First-principles data

Rb₂Ba₂Mn₃TeO₁₂ in #164; r2SCAN+U; net spin moment: 0.00 Bohr magnetons per atom
L12 TiRh₃; r2SCAN meta-GGA; net spin moment: 0.00 Bohr magnetons per atom
Li₁₈ScHf₃Zr₅N₁₇ in #1; r2SCAN meta-GGA; net spin moment: 0.00 Bohr magnetons per atom
Cs12Ag6BiTa5Te24 in F222; r2SCAN+rVV10; net spin moment: 0.00 Bohr magnetons per atom
zinc beryllium oxide ZnBe₆O₇ in #146; HSE06 hybrid DFT; net spin moment: 0.00 Bohr magnetons per atom
RbTi₃TaSi₆As₂ in #38; r2SCAN meta-GGA; net spin moment: 0.00 Bohr magnetons per atom
CsLaIr4Ge2Si2 in P4mm; r2SCAN meta-GGA; net spin moment: 0.00 Bohr magnetons per atom
yttrium bismuth iodide YBi₂I₃ in #157; r2SCAN+rVV10; net spin moment: 0.00 Bohr magnetons per atom